| formula | space group | case | method | remark | result |
|---|---|---|---|---|---|
| WNi<sub>4</sub>(001) surface | I4/m | thickness t = 3.6 Å | MACE-MPA-0 (machine-learned potential) | - | surface energy per unit area 2.6 J/m2 |
| ordered W<sub>0.75</sub>Mo<sub>0.25</sub> | Cmmm | - | r2SCAN+SOC | - | electronic DOS in a window of about ±0.2 eV centered on the Fermi energy 0.412 states/eV per atom |
| Hf<sub>2</sub>ZrS<sub>4</sub>Te<sub>2</sub> | C2/m | - | HSE06@PBE | - | theoretical energy gap 1.1 eV |
| Ge<sub>7</sub>SeTe<sub>6</sub> | R3 | neutral antisite Ge on the Te sublattice (Ge<sub>Te</sub>) (site 2 of 2), 28-atom cell, μ<sub>i</sub> = μ<sub>i</sub>(pure element) | GGA-PBEsol | doubtful | energy of formation 1.0 eV |